Calculated properties

At the rev-vdW-DF2 level, B3 beryllium selenide shows a directionally averaged lattice thermal conductivity κL at room temperature of 103.3 W m-1 K-1 and a κl,avg (300 K, no isotope scattering) of 245.7 W m-1 K-1.

In experiments on GaSb (F-43m), the thermal conductivity is 35 W/(m K) (cubic, 298 K). At the DFT-r2SCAN level, zinc-blende GaSb (F-43m) shows a directionally averaged lattice thermal conductivity κL at room temperature of 38.74 W m-1 K-1 and a κl,avg (300 K, no isotope scattering) of 39.77 W m-1 K-1.

At the PET-OMat-S+D3(BJ) (machine-learned potential) level, ZnSiN2 (zinc silicon nitride) (R-3m) (at 4 GPa) shows a directionally averaged lattice thermal conductivity κL at room temperature of 15.00 W m-1 K-1, a κ_lat ⊥ c at room temperature of 18.07 W m-1 K-1, a c-axis lattice thermal conductivity at room temperature of 8.883 W m-1 K-1 and a κl,avg (300 K, no isotope scattering) of 15.51 W m-1 K-1.

According to PET-OMat-S (machine-learned potential), InGaAl2N4 (P-42m) has a directionally averaged lattice thermal conductivity κL at room temperature of 78.17 W m-1 K-1, a κ_lat ⊥ c at room temperature of 84.95 W m-1 K-1, a c-axis lattice thermal conductivity at room temperature of 64.60 W m-1 K-1 and a κl,avg (300 K, no isotope scattering) of 79.71 W m-1 K-1.